DFT results

According to r2SCAN, NbMoSi4 (P2) has a nearest neighbours (Si–Si) of 2.53 Å, a nearest neighbours (Mo–Si) of 2.55 Å and a nearest neighbours (Nb–Si) of 2.58 Å.
When PbClF (P4/nmm) is measured, the refractive index is 2.15 (single crystal, at 420 nm). According to r2SCAN shifted to the HSE06 gap, PbClF (Pnma) has a refractive index at long wavelengths of 2.04, an electronic permittivity of 4.16, a refractive index at 589 nm of 2.10, a birefringence at long wavelengths of 0.029, a birefringence at 589 nm of 0.029 and a Abbe number of 26.
According to r2SCAN+U, the actinium silver nickel oxide Ac2AgNiO6 (P21/c) has a states at the Fermi level of 0.15 per eV per atom.
At the r2SCAN level, Au6ZnAl (P-6m2) shows a mean Bader basin volume (Au) of 19.0 Å³, a mean Bader basin volume (Zn) of 11.4 Å³ and a mean Bader basin volume (Al) of 7.9 Å³.